Simulation summary

Rb3HoSb2Te6 [C2/m] by r²SCAN+rVV10 → volume 36.8 Å³ per atom
G-phase Nb6Co16Si7 by DFT (r2SCAN) → elastic constant (C11) 411 GPa, elastic constant (C12) 139 GPa, elastic constant (C44) 132 GPa
LiPF [P-3m1] by r²SCAN+rVV10 → nearest neighbours (Li–F) 1.87 Å, nearest neighbours (P–P) 2.23 Å
BaAg2SiSe2S2 [C2, no. 5] by hybrid DFT (HSE06) → calculated least direct gap 2.18 eV, calculated band gap with spin-orbit coupling 1.58 eV
Hf4MnCu [P4/mmm, no. 123] by r²SCAN + SOC → magnetic anisotropy constant 6.01 MJ/m³, magnetic anisotropy energy 4.3 meV per magnetic atom, magnetic anisotropy field 42 T, magnetic hardness parameter 7.67, bound on the energy product 26 kJ/m³, spin magnetisation 0.36 T
Y2WRu5B2 [P4/mbm, no. 127] by DFT (r2SCAN) → interband ε2 (3 eV) 24, interband ε2 (5 eV) 12
V2Cr2C3 [C2/m, no. 12] by DFT (r2SCAN) → reflectance (450 nm) 48 %, reflectance (550 nm) 50 %, reflectance (633 nm) 53 %, reflectance (650 nm) 54 %
Sc2NiPt9 [P4/mmm, no. 123] by r²SCAN + SOC → magnetic anisotropy constant 0.20 MJ/m³, magnetic anisotropy energy 0.23 meV per magnetic atom
La3SnO [C2/m] by r²SCAN+rVV10 → mean Bader basin volume (La) 29.1 Å³, mean Bader basin volume (Sn) 44.5 Å³, mean Bader basin volume (O) 13.7 Å³
cubic antiperovskite Ca3SbN by DFT (r2SCAN) → bulk over shear modulus 1.16, longitudinal sound speed 6.01 km/s, transverse sound speed 3.81 km/s, mean sound speed 4.19 km/s, Debye temperature 440 K, minimum lattice thermal conductivity 0.94 W/(m K)
Tl3CoCl6 [Cmc21, no. 36] by r²SCAN+U+rVV10 → net magnetic moment 0.40 μB per atom
K2Mo2O3(O2)4·4H2O [P-1, no. 2] by DFT (r2SCAN) → mean electron effective mass 40.00 electron masses
CsFeF4 [Pmma, no. 51] by hybrid DFT (HSE06) → calculated band gap 4.88 eV
RbNdTeSe [R3m, no. 160] by r²SCAN+rVV10 shifted to the HSE06 gap → refractive index at 589 nm (across c) 2.74, refractive index at 589 nm (along c) 2.47
La2Pt3ZnSi4 [P-4m2, no. 115] by DFT (r2SCAN) → field gradient Vzz (La) 4.94 ×10²¹ V/m², field gradient's asymmetry (La) 0.72, quadrupole coupling size (La) 24.6 MHz, highest NQR line (La) 4.98 MHz, field gradient Vzz (Zn) -3.88 ×10²¹ V/m², field gradient's asymmetry (Zn) 0.00
BaAuBi2 [Cmcm, no. 63] by r²SCAN+rVV10 → interband ε2 (3 eV) 13, interband ε2 (5 eV) 7.2
Mo3Mn [Pm-3n] by DFT (r2SCAN) → interband ε2 (3 eV) 22, interband ε2 (5 eV) 17
KAg2GeF8 [P-1, no. 2] by DFT (r2SCAN) → field gradient Vzz (K) 2.89 ×10²¹ V/m², field gradient's asymmetry (K) 0.84, quadrupole coupling size (K) 4.21 MHz, highest NQR line (K) 2.34 MHz, field gradient Vzz (Ag) 6.01 ×10²¹ V/m², field gradient's asymmetry (Ag) 0.34
YIn2Bi [P4/mmm, no. 123] by r²SCAN+rVV10 → mean Bader charge (Y) 1.53 e, mean Bader charge (In) -0.36 e, mean Bader charge (Bi) -0.81 e
Ni7Ge4 [Imm2, no. 44] by DFT (r2SCAN) → elastic constant (C44) 45.7 GPa, elastic constant (C55) 61.7 GPa, elastic constant (C66) 45.4 GPa
C18H18Cl2O [P-1, no. 2] by r²SCAN+rVV10 → distance to the next valence band 0.14 eV
C12H24Cl2CuMn2N4O8 [P-1, no. 2] by r²SCAN+rVV10 → nearest neighbours (N–H) 1.02 Å, nearest neighbours (H–C) 1.09 Å, nearest neighbours (C–O) 1.26 Å, nearest neighbours (N–Cu) 2.01 Å, nearest neighbours (Mn–O) 2.09 Å, nearest neighbours (Mn–Cl) 2.36 Å
PdSbAs [P213, no. 198] by DFT (r2SCAN) → mean Bader charge (Pd) -0.34 e, mean Bader charge (Sb) 0.50 e, mean Bader charge (As) -0.16 e
C8H8DyNO9 [P-1, no. 2] by r²SCAN+rVV10 → hole mass (at 2° from a) 6.9 m_e, hole mass (at 11° from b) 37 m_e